First-principles data

- Ag-In compound AgIn3 (Pmmn, orthorhombic): r2SCAN DOS near EF (about ±0.2 eV) 0.374 states/eV per atom
- NbPd2Al (P4/mmm): HSE12s DOS near EF (about ±0.2 eV) 0.450 states/eV per atom, ⟨vF⟩ 7.022 10⁵ m/s
- FeNiCl6 (iron nickel chloride) (P-31m, trigonal): r2SCAN+rVV10 DOS near EF (about ±0.2 eV) 0.564 states/eV per atom, spin polarization near EF 99.78 %, highest spin moment of any atom 3.908 Bohr magnetons
- MoPt2Co (Cmcm): PBEsol DOS near EF (about ±0.2 eV) 1.051 states/eV per atom, spin polarization near EF -30.60 %, highest spin moment of any atom 0.713 Bohr magnetons
- La2Co4InGa3 (P-4m2), +1% uniaxial strain along [001]: r2SCAN DOS near EF (about ±0.2 eV) 0.600 states/eV per atom, strain energy per atom 0.406 meV per atom, uniaxial stress (+ tensile, − compressive) 0.829 GPa
- Pt2AgNiSi4 (Pm), -1.5% biaxial strain in the (001) plane: SCAN DOS near EF (about ±0.2 eV) 0.306 states/eV per atom
- tetragonal chromium monoboride, at a pressure of 10 GPa: vdW-DF3-opt1 DOS near EF (about ±0.2 eV) 0.500 states/eV per atom
- PbMoF6 (lead molybdenum fluoride) (R-3, rhombohedral): MS-B86bl DOS near EF (about ±0.2 eV) 0.966 states/eV per atom, spin polarization near EF 100 %, highest spin moment of any atom 1.743 Bohr magnetons
- Mo3Pt2 (P63/mmc): WC DOS near EF (about ±0.2 eV) 1.289 states/eV per atom
- Nb3GaN (niobium gallium nitride) (Cmcm, orthorhombic), biaxial ε∥ = -1.6%, (001) plane: optB88-vdW DOS near EF (about ±0.2 eV) 0.502 states/eV per atom
- In4BNSb4 (R3m, rhombohedral): r2SCAN DOS near EF (about ±0.2 eV) 0.162 states/eV per atom
- HNiS2 (Pmn21), on the lattice of HRhS2: r2SCAN+D3(BJ) DOS near EF (about ±0.2 eV) 0.359 states/eV per atom
- ZnInGeAs3 (Cm), -3% biaxial strain in the (001) plane: PBEsol DOS near EF (about ±0.2 eV) 0.035 states/eV per atom, strain energy per atom 15.66 meV per atom, average of the two in-plane principal stresses (tension taken as positive) -3.478 GPa
- ZnCu3S4 (zinc copper sulfide) (P-43m, cubic): r2SCAN DOS near EF (about ±0.2 eV) 0.666 states/eV per atom
- Mo2ReS4Se2 (P3m1, trigonal): v2-sregTM DOS near EF (about ±0.2 eV) 0.302 states/eV per atom
- NaCl-type indium antimonide, at a pressure of 1 GPa: HSE06 DOS near EF (about ±0.2 eV) 0.520 states/eV per atom, ⟨vF⟩ 11.55 10⁵ m/s
- Lu3As2Se (P-3m1, trigonal): HSE03 DOS near EF (about ±0.2 eV) 0.212 states/eV per atom
- Mn2AgAl3 (P4/mmm), -4.5% uniaxial strain along [001]: PBEsol DOS near EF (about ±0.2 eV) 0.595 states/eV per atom, spin polarization near EF -43.26 %, highest spin moment of any atom 1.901 Bohr magnetons, E_MCA (positive: easy axis, negative: easy plane) 0.085 meV per atom, MCA energy density (+ easy axis, − easy plane) 1.001 MJ/m³, orbital moment of the most magnetic element 0.032 Bohr magnetons
- Al5NAs2Sb2 (Cm, monoclinic), at a pressure of 2 GPa: r2SCAN DOS near EF (about ±0.2 eV) 0.066 states/eV per atom
- CaPdGaGe (calcium palladium gallium germanide) (R3m, rhombohedral): AM05 DOS near EF (about ±0.2 eV) 0.426 states/eV per atom, ⟨vF⟩ 6.144 10⁵ m/s
- CrSn2 (P6222): AM05 DOS near EF (about ±0.2 eV) 0.817 states/eV per atom, spin polarization near EF -1.67 %, highest spin moment of any atom 3.405 Bohr magnetons
- C40 TaSi2 (P6422), +2% uniaxial strain along [11-20]: rSCAN DOS near EF (about ±0.2 eV) 0.322 states/eV per atom
- L12 TiPd3: HSE12s DOS near EF (about ±0.2 eV) 0.240 states/eV per atom, ⟨vF⟩ 5.681 10⁵ m/s
- Ba-Ag compound BaAg2 (P6/mmm, hexagonal): PBEsol DOS near EF (about ±0.2 eV) 0.406 states/eV per atom, ⟨vF⟩ 5.725 10⁵ m/s, Hill-averaged shear modulus GH 16.62 GPa, Hill Young's modulus EH 43.62 GPa, stiffness matrix element C11 75.29 GPa, stiffness matrix element C12 43.52 GPa
- CsNbCl3 (cesium niobium chloride) (P6_3/mmc, hexagonal), lattice parameters set to CsVCl3 values: HLE17 (remark: doubtful: a missing or small moment may come from starting with too little spin, or none) DOS near EF (about ±0.2 eV) 1.597 states/eV per atom
- Mg4NiSTe4 (I-4): LAK DOS near EF (about ±0.2 eV) 0.433 states/eV per atom, spin polarization near EF -100 %, highest spin moment of any atom 1.267 Bohr magnetons
- Co-Pd compound CoPd5 (R32, rhombohedral), biaxial ε∥ = -2%, (0001) plane: PBEsol+SOC DOS near EF (about ±0.2 eV) 1.331 states/eV per atom, highest spin moment of any atom 2.137 Bohr magnetons, maximum on-site orbital magnetic moment (absolute value) 0.112 Bohr magnetons
- CsCl-type plutonium monotelluride: r2SCAN DOS near EF (about ±0.2 eV) 0.897 states/eV per atom, ⟨vF⟩ 2.058 10⁵ m/s, spin polarization near EF 99.61 %, Hill-averaged shear modulus GH 31.93 GPa, Hill Young's modulus EH 81.64 GPa, stiffness matrix element C11 97.45 GPa
- NbMo5N3 (niobium molybdenum nitride) (P3m1, trigonal): HSE06 DOS near EF (about ±0.2 eV) 0.353 states/eV per atom
- U-Pt-Ga compound UPtGa (P-62m, hexagonal): HSE06 DOS near EF (about ±0.2 eV) 0.297 states/eV per atom, spin polarization near EF 8.57 %, highest spin moment of any atom 1.981 Bohr magnetons
- ZnBiP (zinc bismuth phosphide) (P3m1, trigonal): r2SCAN DOS near EF (about ±0.2 eV) 0.364 states/eV per atom, ⟨vF⟩ 8.243 10⁵ m/s
- HfNbPtS6 (hafnium niobium platinum sulfide) (P3m1, trigonal), uniaxially strained by +1% along [11-20]: r2SCAN+D3(BJ) DOS near EF (about ±0.2 eV) 0.263 states/eV per atom, strain energy per atom 0.908 meV per atom, uniaxial stress (+ tensile, − compressive) 1.512 GPa